Relaxed structures from a DFT study of interstitial H near the interface of Si3N4 on the polar faces of Al0.25Ga0.75N

They can include metastable forms and reference structures, such as a clean host or a free molecule. Learned potentials proposed many of the starting structures, and made any amorphous part.

A periodic cell (Al20Ga55H22N146Si50, charge +1), relaxed in r2SCAN:
293
Lattice="11.4786 0 0 -0.4415 11.4701 0 -0.3003 -0.2072 23.7841" pbc="T T T"
H 7.241 10.302 0.006
N 10.181 1.188 0.453
N 0.036 6.629 0.538
N 9.167 4.404 0.675
N 6.966 1.984 0.777
N 3.818 2.714 0.83
N 0.737 3.517 0.829
N 6.082 5.029 0.76
N 2.116 8.895 0.826
N 10.554 9.676 0.808
N 4.292 11.077 0.77
N 1.628 0.41 0.921
N 3.094 5.802 0.93
N 8.297 7.367 0.909
N 5.235 8.045 0.897
N 7.455 10.423 0.986
Ga 8.816 2.51 1.242
Al 0.404 1.671 1.341
Ga 10.136 7.854 1.327
Al 9.243 10.953 1.307
Ga 6.496 0.203 1.446
Ga 3.341 0.89 1.436
Ga 5.611 3.249 1.424
Ga 10.953 4.881 1.395
Ga 7.83 5.574 1.445
Al 4.748 6.278 1.444
Ga 1.784 7.047 1.37
Al 0.83 10.182 1.401
Ga 2.556 4.103 1.453
Ga 6.979 8.621 1.535
Ga 3.884 9.32 1.489
N 8.763 2.504 3.213
N 9.215 10.933 3.218
N 0.344 1.751 3.254
N 5.66 3.312 3.343
N 10.954 4.84 3.303
N 10.094 7.839 3.283
N 0.852 10.074 3.31
N 6.518 0.218 3.355
N 3.479 0.953 3.374
N 2.567 4.054 3.396
N 7.815 5.545 3.36
N 4.815 6.326 3.361
N 1.728 7.109 3.362
N 6.938 8.614 3.439
N 3.889 9.32 3.41
Ga 1.67 0.44 3.921
Ga 10.089 1.233 3.934
Ga 9.192 4.286 3.944
Al 3.031 5.828 3.927
Ga 10.541 9.644 3.926
Ga 6.988 2.012 3.956
Ga 3.883 2.748 3.992
Ga 0.794 3.513 3.964
Al 6.08 5.061 3.974
Ga -0.041 6.606 3.99
Ga 8.326 7.343 3.976
Al 5.207 8.076 4.011
Al 2.126 8.853 3.993
Ga 7.45 10.428 3.969
Ga 4.326 11.141 4.036
N 2.99 5.841 5.845
N 1.684 0.458 5.885
N 10.085 1.227 5.878
N 6.98 1.956 5.9
N 3.889 2.748 5.924
N 0.767 3.54 5.912
N 9.243 4.293 5.886
N 6.097 5.038 5.851
N -0.039 6.555 5.934
N 8.327 7.357 5.905
N 5.183 8.127 5.886
N 2.156 8.85 5.89
N 10.527 9.65 5.872
N 7.411 10.455 5.911
N 4.362 11.128 5.976
Al 6.538 0.208 6.538
Ga 8.757 2.497 6.519
Ga 5.659 3.26 6.542
Ga 2.56 4.05 6.526
Al 10.975 4.799 6.519
Ga 7.866 5.554 6.496
Ga 4.765 6.318 6.52
Al 1.713 7.093 6.492
Ga 10.106 7.871 6.532
Ga 6.968 8.64 6.505
Al 3.885 9.362 6.524
Ga 9.203 10.914 6.541
Ga 3.444 0.962 6.566
Ga 0.376 1.736 6.558
Ga 0.823 10.142 6.551
N 6.53 0.214 8.433
N 10.984 4.788 8.411
N 7.821 5.55 8.426
N 1.72 7.094 8.378
N 6.939 8.624 8.444
N 3.916 9.328 8.409
N 3.416 0.999 8.522
N 0.41 1.698 8.523
N 8.751 2.5 8.452
N 5.625 3.282 8.49
N 2.604 4.004 8.481
N 4.822 6.313 8.473
N 10.1 7.909 8.468
N 0.84 10.19 8.518
N 9.205 10.913 8.487
Ga 9.194 4.31 9.031
Ga -0.045 6.6 9.027
Ga 8.309 7.357 9.015
Al 5.216 8.089 9.031
Ga 10.082 1.233 9.113
Ga 6.975 1.996 9.097
Al 3.891 2.755 9.107
Ga 0.834 3.515 9.134
Al 6.102 5.031 9.053
Ga 3.014 5.813 9.092
Ga 2.147 8.855 9.114
Ga 7.422 10.406 9.086
Ga 4.302 11.131 9.07
Al 1.711 0.451 9.17
Ga 10.553 9.691 9.191
N 6.124 5 10.943
N -0.022 6.641 10.948
N 8.338 7.379 10.922
N 5.206 8.086 10.915
N 3.897 2.763 11.003
N 9.189 4.312 10.951
N 2.96 5.84 11.036
N 7.426 10.41 11.044
N 4.258 11.048 11.006
N 1.682 0.453 11.093
N 10.064 1.294 11.053
N 7.034 1.979 11.063
N 0.813 3.493 11.131
N 2.175 8.804 11.078
N 10.553 9.753 11.206
Ga 10.962 4.866 11.528
Ga 6.46 0.165 11.591
Al 8.782 2.578 11.581
Ga 5.665 3.228 11.632
Ga 7.855 5.619 11.584
Ga 4.779 6.272 11.556
Ga 10.094 7.899 11.602
Ga 6.979 8.595 11.564
Al 3.923 9.266 11.608
Ga 3.47 0.967 11.714
Al 0.347 1.706 11.657
Al 1.665 7.069 11.676
Ga 2.599 4.056 11.784
Ga 9.126 11.024 11.758
Ga 0.939 10.115 11.867
H 0.222 1.508 13.234
H 3.717 1.124 13.291
N 6.091 0.009 13.422
N 8.939 2.946 13.386
N 10.789 5.201 13.454
N 8.07 5.771 13.498
N 5.004 6.112 13.453
N 1.391 7.15 13.549
N 9.989 7.818 13.496
N 6.977 8.285 13.451
N 4.055 8.694 13.557
N 5.574 3.143 13.726
N 2.95 4.276 13.658
N 9.02 -0.003 13.801
N 1.573 9.832 13.812
H 6.547 3.395 13.94
H -0.019 4.535 13.871
Si 9.143 4.566 13.935
H 4.257 9.629 13.949
Si 8.392 7.416 14.005
Si 5.486 7.62 14.042
Si -0.217 6.841 14.116
Si 4.554 4.658 14.21
H 0.441 2.655 14.295
Si 2.38 8.343 14.314
Si 5.606 1.346 14.446
H 9.32 10.972 14.352
Si 6.956 11.183 14.483
Si 8.836 1.722 14.565
N 0.549 3.39 15.007
N 7.258 1.385 15.147
Si 2.171 3.9 15.12
Si 0.896 10.609 15.103
N 1.527 0.811 15.373
N 10.669 10.654 15.526
N 9.197 4.323 15.605
N 3.371 2.744 15.713
N 8.462 7.856 15.715
N 4.658 0.47 15.772
N 10.09 1.839 15.772
N 5.686 7.655 15.755
N 6.587 10.177 15.789
N 4.71 4.843 15.943
N -0.385 6.793 15.871
Si 10.612 3.462 16.027
N 2.804 8.047 16.008
Si -0.099 0.814 16.127
Si 3.023 1.181 16.142
H 9.037 5.119 16.207
N 1.948 5.254 16.251
Si 7.033 8.588 16.293
Si 9.804 7.586 16.748
Si 4.369 7.932 16.747
N 1.283 10.028 16.747
Si 4.542 3.353 16.837
Si 5.264 10.864 16.771
H 6.429 2.076 16.928
Si 0.498 5.754 17.005
Si 3.443 5.399 17.05
Si -0.368 10.203 17.144
Si 2.506 9.169 17.446
N 4.243 9.579 17.388
N 11.068 4.212 17.471
N 5.704 2.38 17.588
H 6.801 6.056 17.711
N 2.598 1.354 17.793
N 10.302 8.919 17.791
N -0.142 0.322 17.855
N 9.395 6.441 17.949
N 6.85 0.123 18.028
N 4.055 6.705 17.954
N 7.082 8.768 18.01
N 3.501 4.013 18.06
H 2.022 0.625 18.186
H 8.785 2.136 18.416
N 0.605 6.747 18.448
Si 7.926 6.003 18.657
Si 7.372 10.363 18.726
Si 2.674 2.74 18.787
Si 10.058 3.892 18.907
Si 5.913 1.277 18.996
N 9.63 2.208 18.98
N 8.351 4.436 19.202
Si 10.565 6.518 19.229
N 2.105 8.855 19.189
Si 10.362 0.689 19.262
N 8.977 10.677 19.346
Si 10.109 9.304 19.488
Si 6.5 8.133 19.572
Si 4.27 6.282 19.67
N 4.98 -0.06 19.814
N 1.303 3.037 19.821
Si 1.605 7.274 19.793
N 10.923 4.981 19.939
N 3.812 2.308 19.982
N 5.43 4.899 20.031
N 2.565 5.866 20.136
N 7.496 6.874 20.117
N 4.893 7.927 20.128
N 9.9 7.782 20.176
N 6.637 9.767 20.174
N 6.411 2.459 20.253
Si 7.108 4.047 20.291
N 2.144 0.325 20.372
N -0.033 9.899 20.45
Si 1.709 10.069 20.429
Si 1.124 4.663 20.463
Si 3.775 0.747 20.649
Si 4.896 3.368 20.616
Si 4.776 9.735 20.65
Si 1.128 1.607 20.896
N 10.988 0.956 20.985
H -0.394 10.708 20.969
Si 8.693 7.399 21.326
N 0.704 7.376 21.42
H 0.161 8.24 21.375
H 7.639 0.944 21.528
N 3.129 9.878 21.53
Si 7.249 10.11 21.773
N 8.344 0.331 21.959
N 7.34 4.309 22.044
N 0.771 4.834 22.182
N 9.539 6.043 22.222
N 8.21 8.777 22.189
N 4.086 0.949 22.335
Si 9.798 1.273 22.343
N 4.516 3.64 22.279
N 5.52 10.147 22.263
N 1.664 2.301 22.392
N 10.097 3.046 22.374
H 5.47 6.162 22.392
Si -0.164 6.249 22.496
Si 8.955 4.419 22.68
Si 5.756 4.77 22.784
Si 4.031 10.816 22.798
Si 3.405 2.415 22.89
Si 0.366 3.357 22.889
H 6.587 1.736 23.541
H 1.89 8.662 23.588
H 10.198 9.442 23.568
H 7.942 7.316 23.682
H 4.961 7.898 23.66

A periodic cell (Al20Ga55H22N146Si50, charge +1), relaxed in r2SCAN:
293
Lattice="11.4786 0 0 -0.4415 11.4701 0 -0.3003 -0.2072 23.7841" pbc="T T T"
H 7.288 10.312 0.012
N 10.203 1.204 0.478
N 0.035 6.635 0.527
N 7.003 2.003 0.727
N 9.177 4.411 0.678
N 3.835 2.72 0.828
N 0.758 3.527 0.838
N 6.075 5.044 0.767
N 2.128 8.905 0.83
N 10.565 9.686 0.811
N 4.308 11.09 0.77
N 1.639 0.423 0.928
N 3.105 5.813 0.917
N 8.302 7.383 0.908
N 5.244 8.051 0.904
N 7.472 10.432 0.997
Ga 8.754 2.494 1.264
Ga 10.139 7.868 1.333
Al 9.255 10.969 1.316
Ga 6.542 0.292 1.408
Ga 3.358 0.896 1.441
Al 0.412 1.681 1.36
Ga 5.687 3.185 1.403
Ga 10.966 4.879 1.409
Ga 7.84 5.59 1.442
Ga 1.794 7.057 1.365
Al 0.842 10.195 1.407
Ga 2.587 4.109 1.459
Al 4.748 6.293 1.469
Ga 6.986 8.643 1.544
Ga 3.902 9.342 1.494
N 8.79 2.518 3.249
N 9.23 10.943 3.227
N 0.362 1.76 3.268
N 5.667 3.324 3.345
N 10.966 4.85 3.31
N 10.104 7.847 3.285
N 0.863 10.083 3.315
N 6.531 0.221 3.351
N 3.492 0.961 3.379
N 2.58 4.065 3.399
N 7.824 5.553 3.356
N 4.821 6.336 3.373
N 1.738 7.116 3.359
N 6.948 8.621 3.446
N 3.899 9.329 3.414
Ga 1.686 0.448 3.926
Ga 10.103 1.244 3.945
Ga 6.999 2.018 3.942
Al 3.039 5.836 3.936
Ga 10.551 9.655 3.93
Ga 3.903 2.759 3.989
Ga 0.809 3.521 3.969
Ga 9.202 4.293 3.952
Al 6.088 5.063 3.973
Ga -0.03 6.616 3.992
Ga 8.333 7.351 3.976
Al 5.217 8.088 4.017
Al 2.138 8.862 3.993
Ga 7.457 10.443 3.966
Ga 4.348 11.152 4.03
N 1.696 0.464 5.891
N 10.099 1.232 5.891
N 6.989 1.962 5.901
N 3.897 2.756 5.925
N 0.777 3.548 5.918
N 9.253 4.304 5.895
N 6.107 5.046 5.853
N 2.998 5.849 5.851
N -0.029 6.563 5.937
N 8.336 7.364 5.907
N 5.192 8.134 5.89
N 2.165 8.856 5.892
N 10.538 9.656 5.877
N 7.422 10.462 5.913
N 4.372 11.135 5.978
Al 6.549 0.216 6.534
Ga 8.764 2.503 6.515
Ga 5.67 3.264 6.537
Ga 2.571 4.055 6.527
Al 10.984 4.806 6.522
Ga 7.874 5.562 6.498
Ga 4.776 6.325 6.52
Al 1.722 7.101 6.495
Ga 10.114 7.878 6.532
Ga 6.978 8.649 6.504
Al 3.894 9.37 6.523
Ga 9.212 10.92 6.542
Ga 3.456 0.968 6.564
Ga 0.387 1.741 6.561
Ga 0.833 10.149 6.552
N 6.538 0.218 8.433
N 10.993 4.793 8.415
N 7.828 5.556 8.43
N 1.727 7.1 8.381
N 6.947 8.628 8.444
N 3.923 9.333 8.411
N 3.424 1.004 8.524
N 0.419 1.702 8.529
N 8.759 2.505 8.453
N 5.633 3.287 8.49
N 2.612 4.009 8.484
N 4.829 6.318 8.474
N 10.107 7.914 8.47
N 0.848 10.195 8.522
N 9.213 10.918 8.49
Ga 9.201 4.314 9.029
Ga -0.038 6.606 9.026
Ga 8.316 7.363 9.014
Al 5.223 8.094 9.028
Ga 10.089 1.238 9.11
Ga 6.982 2 9.093
Al 3.9 2.759 9.104
Ga 0.842 3.52 9.133
Al 6.109 5.035 9.05
Ga 3.022 5.817 9.09
Ga 2.155 8.861 9.113
Ga 7.43 10.41 9.082
Ga 4.31 11.137 9.065
Al 1.721 0.457 9.171
Ga 10.56 9.696 9.188
N 6.129 5.003 10.942
N -0.017 6.644 10.947
N 8.344 7.383 10.922
N 5.211 8.088 10.915
N 3.904 2.766 11.003
N 9.194 4.313 10.951
N 2.965 5.842 11.036
N 7.433 10.411 11.042
N 4.263 11.051 11.004
N 1.692 0.458 11.1
N 10.07 1.297 11.054
N 7.039 1.98 11.063
N 0.818 3.497 11.132
N 2.18 8.808 11.08
N 10.56 9.757 11.206
Ga 10.966 4.869 11.523
Ga 6.467 0.165 11.586
Al 8.786 2.579 11.578
Ga 5.672 3.232 11.628
Ga 7.86 5.622 11.579
Ga 4.783 6.273 11.553
Ga 10.099 7.903 11.598
Ga 6.983 8.598 11.56
Al 3.929 9.269 11.605
Ga 3.483 0.972 11.708
Al 0.352 1.709 11.655
Al 1.67 7.072 11.672
Ga 2.603 4.059 11.778
Ga 9.131 11.026 11.752
Ga 0.943 10.119 11.865
H 0.224 1.509 13.233
H 3.766 1.136 13.294
N 6.089 -0.008 13.416
N 8.937 2.944 13.386
N 6.977 8.285 13.45
N 10.79 5.202 13.45
N 8.071 5.773 13.495
N 5.004 6.108 13.452
N 1.394 7.149 13.545
N 9.991 7.82 13.493
N 4.055 8.691 13.556
N 5.574 3.141 13.722
N 2.952 4.27 13.655
N 9.015 -0.004 13.802
N 1.571 9.832 13.815
H 6.546 3.386 13.944
H -0.018 4.535 13.865
Si 9.143 4.566 13.929
H 4.26 9.627 13.946
Si 8.394 7.416 13.999
Si 5.486 7.617 14.037
Si -0.215 6.842 14.107
Si 4.556 4.652 14.205
H 0.437 2.647 14.282
Si 2.38 8.343 14.309
Si 5.585 1.332 14.426
H 9.314 10.97 14.351
Si 6.951 11.178 14.48
Si 8.825 1.718 14.562
N 0.546 3.382 14.996
N 7.244 1.379 15.139
Si 2.168 3.891 15.111
Si 0.888 10.602 15.107
N 1.514 0.804 15.376
N 10.662 10.643 15.536
N 9.198 4.324 15.599
N 3.362 2.731 15.709
N 8.464 7.858 15.71
N 4.647 0.455 15.767
N 10.081 1.835 15.772
N 5.684 7.648 15.752
N 6.583 10.17 15.787
N 4.708 4.827 15.943
N -0.38 6.796 15.865
Si 10.611 3.455 16.013
N 2.799 8.045 16.005
Si -0.112 0.807 16.13
Si 3.013 1.169 16.139
H 9.052 5.125 16.197
N 1.946 5.246 16.242
Si 7.031 8.582 16.288
Si 9.809 7.593 16.736
Si 4.364 7.927 16.737
Si 4.532 3.336 16.832
N 1.281 10.027 16.754
Si 5.258 10.853 16.764
H 6.412 2.054 16.913
Si 3.44 5.386 17.042
Si 0.497 5.75 16.994
Si -0.369 10.2 17.153
Si 2.503 9.162 17.447
N 4.242 9.567 17.391
N 11.069 4.205 17.459
N 5.696 2.361 17.581
H 6.799 6.063 17.669
N 2.59 1.344 17.791
N 10.301 8.915 17.797
N -0.157 0.315 17.864
N 9.399 6.441 17.93
N 4.048 6.696 17.942
N 6.852 0.107 18.025
N 7.084 8.751 18.009
N 3.491 4.001 18.057
H 2.025 0.609 18.191
H 8.787 2.117 18.404
N 0.602 6.732 18.445
Si 7.925 6.01 18.613
Si 7.368 10.347 18.73
Si 2.649 2.732 18.782
Si 10.059 3.876 18.884
Si 5.91 1.25 18.987
N 9.623 2.199 18.981
N 8.332 4.426 19.137
Si 10.559 6.508 19.217
N 2.1 8.843 19.191
Si 10.351 0.68 19.275
N 8.968 10.665 19.372
Si 10.105 9.292 19.496
Si 6.49 8.114 19.568
Si 4.249 6.289 19.652
N 4.967 -0.059 19.803
N 1.266 3.023 19.809
Si 1.596 7.264 19.791
N 10.897 4.97 19.93
N 3.763 2.312 20
N 5.423 4.894 20.003
Si 7.046 4.033 20.143
N 2.559 5.856 20.132
N 7.482 6.833 20.099
N 4.885 7.912 20.13
N 6.367 2.466 20.22
N 9.887 7.764 20.168
N 6.628 9.745 20.169
N 2.129 0.313 20.367
Si 1.708 10.059 20.434
Si 1.098 4.647 20.456
N -0.036 9.878 20.462
Si 3.76 0.74 20.647
Si 4.858 3.371 20.601
Si 4.772 9.738 20.654
Si 1.116 1.594 20.9
N 10.977 0.933 20.998
H -0.396 10.69 20.978
Si 8.679 7.37 21.308
N 0.688 7.362 21.413
H 0.157 8.234 21.374
N 3.134 9.883 21.527
Si 7.251 10.08 21.766
N 8.373 0.264 22.043
N 7.343 4.123 22.05
N 0.76 4.827 22.174
N 9.514 6.01 22.207
N 8.183 8.725 22.173
N 4.081 0.95 22.323
H 7.194 3.12 22.255
N 4.488 3.664 22.262
H 5.618 6.156 22.323
N 5.525 10.148 22.257
Si 9.821 1.232 22.385
N 1.667 2.297 22.386
N 10.121 3.024 22.383
H 7.603 0.741 22.53
Si -0.166 6.243 22.5
Si 9.036 4.396 22.711
Si 5.675 4.779 22.829
Si 4.047 10.831 22.808
Si 3.404 2.401 22.898
Si 0.384 3.349 22.903
H 1.905 8.681 23.593
H 10.218 9.457 23.571
H 7.946 7.354 23.683
H 4.969 7.912 23.668

A periodic cell (Al20Ga55H22N146Si50, charge -1), relaxed in r2SCAN:
293
Lattice="11.4786 0 0 -0.4415 11.4701 0 -0.3003 -0.2072 23.7841" pbc="T T T"
H 7.403 10.328 0.027
N 10.232 1.194 0.459
N 0.061 6.651 0.536
N 9.195 4.437 0.701
N 0.741 3.564 0.837
N 6.128 5.055 0.757
N 2.167 8.897 0.847
N 10.61 9.701 0.837
N 4.353 11.088 0.776
N 4.015 2.731 0.873
N 3.145 5.819 0.936
N 8.342 7.391 0.931
N 5.281 8.06 0.927
N 1.727 0.399 1.026
N 7.525 10.421 1.023
Al 0.485 1.687 1.249
N 7.139 1.978 1.263
Ga 8.899 2.513 1.315
Ga 2.632 4.074 1.331
Ga 10.178 7.878 1.337
Al 9.3 10.993 1.336
Ga 3.438 0.933 1.431
Ga 10.985 4.905 1.411
Ga 1.822 7.045 1.359
Al 0.893 10.184 1.44
Ga 6.584 0.233 1.484
Ga 7.872 5.597 1.464
Al 4.798 6.285 1.456
Ga 3.934 9.344 1.509
Ga 5.812 3.26 1.566
Ga 7.025 8.642 1.556
N 0.412 1.76 3.232
N 8.914 2.553 3.334
N 2.62 4.055 3.343
N 11.005 4.876 3.325
N 10.137 7.857 3.301
N 0.897 10.069 3.346
N 9.27 10.952 3.255
N 6.559 0.164 3.43
N 3.553 0.969 3.394
N 7.861 5.563 3.39
N 4.862 6.342 3.379
N 1.772 7.117 3.365
N 3.926 9.326 3.433
N 5.712 3.364 3.475
N 6.985 8.617 3.466
Ga 1.732 0.461 3.875
Ga 7.081 2.007 3.87
Ga 0.852 3.523 3.923
Al 3.072 5.82 3.894
Ga 10.584 9.66 3.941
Ga 10.183 1.254 3.962
Ga 3.931 2.772 3.992
Ga 9.259 4.319 3.987
Al 6.129 5.094 4.024
Ga 0.008 6.626 3.994
Ga 8.371 7.355 3.987
Al 5.247 8.09 4.021
Al 2.172 8.854 4.003
Ga 7.504 10.43 3.998
Ga 4.373 11.147 4.06
N 3.023 5.847 5.837
N 1.724 0.468 5.878
N 10.138 1.229 5.917
N 7.026 1.96 5.893
N 3.919 2.761 5.939
N 0.804 3.553 5.903
N 9.281 4.321 5.934
N 6.138 5.07 5.898
N -0.003 6.57 5.949
N 8.365 7.372 5.926
N 5.217 8.139 5.902
N 2.193 8.855 5.905
N 10.565 9.658 5.894
N 7.457 10.457 5.947
N 4.391 11.134 6.009
Al 6.577 0.225 6.527
Ga 8.789 2.504 6.505
Ga 5.705 3.259 6.516
Ga 2.592 4.058 6.516
Al 11.017 4.809 6.522
Ga 7.905 5.574 6.519
Ga 4.789 6.331 6.524
Al 1.748 7.099 6.489
Ga 10.143 7.883 6.539
Ga 7.001 8.649 6.515
Al 3.916 9.373 6.531
Ga 0.861 10.159 6.541
Ga 3.474 0.974 6.559
Ga 0.424 1.747 6.553
Ga 9.244 10.923 6.555
N 6.551 0.221 8.437
N 11.012 4.795 8.421
N 1.739 7.101 8.381
N 3.934 9.333 8.42
N 3.435 1.008 8.527
N 0.436 1.707 8.531
N 8.773 2.507 8.456
N 5.647 3.288 8.486
N 2.624 4.014 8.483
N 7.842 5.564 8.451
N 4.836 6.322 8.484
N 10.121 7.917 8.482
N 6.956 8.63 8.459
N 0.861 10.199 8.522
N 9.227 10.918 8.507
Ga 9.216 4.315 9.024
Al 6.117 5.036 9.046
Ga -0.026 6.607 9.027
Ga 8.328 7.369 9.022
Al 5.231 8.095 9.034
Ga 10.103 1.243 9.106
Ga 6.993 2.004 9.086
Al 3.913 2.763 9.094
Ga 0.857 3.522 9.132
Ga 3.03 5.819 9.09
Ga 2.164 8.863 9.11
Ga 7.439 10.415 9.085
Ga 4.322 11.142 9.059
Al 1.732 0.46 9.168
Ga 10.575 9.699 9.193
N 9.194 4.316 10.948
N 6.126 5.005 10.941
N -0.022 6.645 10.95
N 8.341 7.389 10.929
N 5.206 8.091 10.918
N 3.903 2.771 10.997
N 2.96 5.846 11.036
N 7.427 10.415 11.047
N 4.26 11.053 11.001
N 1.69 0.459 11.095
N 10.068 1.299 11.053
N 7.036 1.983 11.062
N 0.815 3.498 11.131
N 2.175 8.808 11.077
N 10.558 9.76 11.213
Ga 10.963 4.869 11.525
Ga 6.46 0.17 11.59
Al 0.35 1.709 11.65
Al 8.781 2.582 11.57
Ga 5.669 3.235 11.63
Ga 7.858 5.624 11.574
Ga 4.779 6.273 11.551
Ga 10.094 7.907 11.605
Ga 6.976 8.601 11.563
Al 3.921 9.272 11.603
Ga 3.478 0.975 11.702
Al 1.662 7.073 11.674
Ga 2.598 4.061 11.775
Ga 9.125 11.03 11.756
Ga 0.941 10.122 11.866
H 0.217 1.506 13.224
H 3.732 1.141 13.285
N 6.062 0.001 13.416
N 8.911 2.948 13.375
N 10.766 5.202 13.447
N 4.984 6.108 13.448
N 6.951 8.283 13.447
N 8.049 5.773 13.492
N 1.365 7.153 13.541
N 9.965 7.82 13.496
N 4.031 8.693 13.548
N 2.923 4.281 13.648
N 5.547 3.147 13.724
N 8.984 -0.003 13.796
N 1.556 9.834 13.802
H -0.046 4.534 13.872
Si 9.12 4.566 13.928
H 4.234 9.626 13.946
H 6.517 3.395 13.955
Si 8.365 7.417 14.004
Si 5.458 7.619 14.035
Si -0.242 6.84 14.113
Si 4.523 4.659 14.209
H 0.412 2.644 14.277
Si 2.354 8.344 14.307
H 9.287 10.976 14.349
Si 5.558 1.339 14.436
Si 6.921 11.184 14.487
Si 8.797 1.723 14.55
N 0.515 3.385 14.983
N 7.22 1.388 15.135
Si 2.134 3.901 15.106
Si 0.86 10.596 15.093
N 1.482 0.798 15.354
N 10.631 10.632 15.494
N 9.167 4.313 15.594
N 10.061 1.831 15.738
N 3.322 2.738 15.694
N 5.64 7.657 15.744
N 8.418 7.852 15.71
N 4.608 0.464 15.756
N 6.546 10.181 15.792
N 4.661 4.838 15.941
N -0.425 6.783 15.86
Si 10.583 3.448 16.013
N 2.759 8.045 15.991
Si -0.147 0.793 16.106
Si 2.971 1.178 16.131
H 9.01 5.104 16.206
N 1.904 5.257 16.224
Si 6.986 8.585 16.291
Si 9.762 7.57 16.741
Si 4.319 7.933 16.735
N 1.233 10.015 16.735
Si 4.481 3.348 16.832
Si 5.21 10.87 16.777
H 6.375 2.076 16.944
Si 3.389 5.396 17.045
Si 0.458 5.743 16.998
Si -0.423 10.186 17.123
N 4.185 9.577 17.373
N 11.041 4.2 17.453
Si 2.453 9.16 17.451
N 5.634 2.377 17.581
H 6.772 6.053 17.679
N -0.216 0.301 17.818
N 2.523 1.352 17.772
N 10.255 8.901 17.77
N 9.356 6.419 17.931
N 3.991 6.71 17.935
N 6.746 0.127 18.04
N 3.425 4.003 18.042
N 7.002 8.756 17.999
H 1.976 0.612 18.187
H 8.654 2.174 18.369
N 0.561 6.733 18.433
Si 7.879 5.998 18.644
Si 7.276 10.356 18.714
Si 2.617 2.719 18.795
N 9.545 2.203 18.858
Si 10.004 3.876 18.88
Si 5.784 1.296 19.032
Si 10.234 0.672 19.192
N 8.31 4.436 19.189
Si 10.527 6.487 19.221
N 2.048 8.842 19.184
N 8.888 10.643 19.28
Si 10.043 9.284 19.469
Si 6.442 8.124 19.572
Si 4.22 6.291 19.657
N 4.878 -0.078 19.827
Si 1.558 7.254 19.79
N 3.84 2.276 19.904
N 1.294 3.001 19.872
N 5.398 4.945 19.947
N 10.887 4.946 19.917
N 2.523 5.854 20.124
N 7.455 6.874 20.096
N 4.831 7.925 20.114
N 6.349 2.498 20.24
N 9.857 7.755 20.152
N 6.569 9.755 20.163
N 2.047 0.316 20.339
Si 7.079 4.049 20.293
N -0.106 9.877 20.435
Si 1.642 10.063 20.429
Si 4.836 3.439 20.546
Si 1.082 4.617 20.491
Si 4.707 9.732 20.648
Si 3.663 0.754 20.656
N 10.808 0.901 20.853
Si 0.952 1.543 20.926
H -0.48 10.711 20.91
Si 8.661 7.376 21.319
N 0.662 7.349 21.402
H 0.108 8.205 21.364
N 3.059 9.854 21.541
Si 7.195 10.087 21.763
N 8.299 0.272 22.02
N 7.313 4.373 22.024
H 7.483 0.855 22.223
N 4.477 3.805 22.18
N 0.715 4.781 22.188
N 9.52 6.043 22.226
N 8.164 8.754 22.161
N 3.969 0.898 22.32
Si 9.763 1.263 22.318
N 5.47 10.11 22.253
N 9.948 3.044 22.358
H 5.482 6.245 22.406
N 1.15 1.994 22.488
Si -0.181 6.22 22.503
Si 8.91 4.419 22.697
Si 5.774 4.845 22.769
Si 3.999 10.789 22.803
Si 0.233 3.284 22.879
Si 4.392 2.343 23.073
H 5.831 2.158 23.267
H 1.937 8.687 23.608
H 10.277 9.484 23.597
H 7.981 7.336 23.704
H 5.01 7.923 23.691
